First-principles data

1. Rh2P(111) covered by HfTe2(0001): r²SCAN+rVV10 work per unit area to separate the interface into two free surfaces 1.27 J m⁻², closest atomic contact across the interface 2.63 Å, contact potential difference Φ(film) − Φ(substrate) 0.106 eV
2. WSe2(0001) covered by K2O(111): r²SCAN+rVV10 work per unit area to separate the interface into two free surfaces 0.331 J m⁻², closest atomic contact across the interface 3.25 Å, potential step due to the interface dipole -2.03 eV
3. BeSiN2(010) covered by PtGe(101), lattice match 2: r²SCAN+rVV10 (remark: this method failed a lab check: work of separation) work per unit area to separate the interface into two free surfaces 1.79 J m⁻²
4. Ag(111) covered by AuZn(111): r²SCAN+rVV10 work per unit area to separate the interface into two free surfaces 2.13 J m⁻², closest atomic contact across the interface 2.60 Å, contact potential difference Φ(film) − Φ(substrate) -0.0513 eV